3C-SiC [F-43m], Bi on C's site, charge +1
functional: DFT (PBEsol)
Bi–Si interatomic distance (4 closest Si neighbours): 2.35 Å
Bi–Si stretching force constant for the 4 nearest Si neighbors: 16.9 eV/Å²